Calculated properties

Sr2RhPtSi2 (space group P-4m2)
functional: GGA-PBEsol
DOS within ~0.2 eV of EF: 0.382 states/eV per atom

Hf3AlN2 (space group Immm)
functional: r²SCAN
DOS within ~0.2 eV of EF: 0.279 states/eV per atom

Ir2Co3AgNi2Al8 (space group Amm2), on the lattice of Ir2AgPt3Ni2Al8
functional: GGA-PBEsol
magnetization M: 0.03 μB per atom

V7Mo2 (space group C2/m), (100) in-plane biaxial strain of +2.25%
functional: GGA-PBEsol
V/N: 13.8 Å³ per atom